formula, symmetry, method, theoretical bandgap [eV]
Tl₃AgH₄, "Imm2, #44", LAK, 0.66
Zr2Se3Te, Cc, HSE06+D3, 0.56